Simulation summary

r2SCAN ΔSCF on r2SCAN+rVV10 geometries gives a surface Ti atom (bonded to 5 O, and to N of the adsorbate; 1.6 Å below the adsorbate-free surface's top heavy atom) beside intact adsorbed HNMe2 on hydroxylated anatase TiO₂(001) slab with 4.7 terminally bound OH per nm² of surface (at a coverage of 0.78/nm²) (remark: the real surface's full reconstruction is left out; at best metastable, as a reacted form is lower; less sure for a transition metal in a compound) a ΔE_B(Ti 2p3/2) relative to the substrate line of -0.16 eV, a Ti 2p3/2 initial-state shift vs. the substrate line of -0.28 eV and a Ti 2p3/2 XPS shift due to final-state effects, measured from the substrate's own peak of 0.12 eV.

RPBE ΔSCF on r2SCAN+rVV10 geometries gives a Ti atom (in C9H21O3Ti; bonded to 3 O, and to N of the surface) of the adsorbed product of the step N-H* + Ti(OiPr)4 → N-Ti(OiPr)3* + iPrOH on TiN(111), with a full layer of NH in the places of the next N (coverage 1.08 per nm²) (remark: its lab check passed, but had no case like this; an idealized termination; the product may have lower forms; less sure for a transition metal in a compound) a ΔE_B(Ti 2p3/2) relative to the substrate line of 1.23 eV.